DFT results

Q: What does LDA give for AsGaAl2N4 (P-42m)?
A: The heat of formation is -0.74 eV atom⁻¹.

Task: estimate the PET-OMat-S (machine-learned potential) result for MoTaS₃Se (P3m1, No. 156) (remark: doubtful: it includes the strain energy of another functional's geometry).
Answer: heat of formation -0.86 eV atom⁻¹

Q: What does LDA give for In₅P₃As₂ (R3m, No. 160)?
A: The heat of formation is -0.20 eV atom⁻¹.

Task: estimate the LDA result for GeSc₂Sb₂Te₇ (P3m1, No. 156) (remark: doubtful: it includes the strain energy of another functional's geometry).
Answer: heat of formation -0.57 eV atom⁻¹

Task: estimate the MACE-MPA-0 (machine-learned potential) result for Hf₂CaPbO₆ (P4/mmm, No. 123).
Answer: heat of formation -3.05 eV atom⁻¹

Q: What does PBEsol give for Ga₃In₃P₅As (P3m1, No. 156) (remark: doubtful: it includes the strain energy of another functional's geometry)?
A: The heat of formation is -0.25 eV atom⁻¹.

Task: estimate the LDA result for Zr₂SrBaO₆ (Cmmm, No. 65) (remark: doubtful: it includes the strain energy of another functional's geometry).
Answer: heat of formation -3.64 eV atom⁻¹

Task: estimate the PBEsol result for Ba2HfPbO6 (P4/mmm).
Answer: heat of formation -2.63 eV atom⁻¹

Q: What does rev-vdW-DF2 give for barium hafnium sulfide (P6₃/mmc, No. 194) (remark: doubtful: it includes the strain energy of another functional's geometry)?
A: The heat of formation is -1.97 eV atom⁻¹.

Task: estimate the PBE+U result for FeMn₃F₁₀ (P2₁/c, No. 14).
Answer: heat of formation -2.82 eV atom⁻¹

Q: What does PBE+U give for V₂Ta₂Ba₅O₁₅ (P-3m1, No. 164)?
A: The heat of formation is -3.12 eV atom⁻¹.

Q: What does PET-MAD-S 1.6 (machine-learned potential) give for AlInCu (Fmmm, No. 69)?
A: The heat of formation is 0.01 eV atom⁻¹.

Q: What does PET-OMat-S (machine-learned potential) give for TaCrN₂ (R-3m, No. 166)?
A: The heat of formation is -0.71 eV atom⁻¹.

Q: What does PBEsol give for wurtzite SiGe (P6₃mc, No. 186)?
A: The heat of formation is 0.04 eV atom⁻¹.

Task: estimate the r2SCAN result for SnSiC2 (P3m1) (remark: doubtful: it includes the strain energy of another functional's geometry).
Answer: heat of formation 0.36 eV atom⁻¹

Task: estimate the r2SCAN result for GaIn₂As₃ (P3m1, No. 156) (remark: doubtful: it includes the strain energy of another functional's geometry).
Answer: heat of formation -0.39 eV atom⁻¹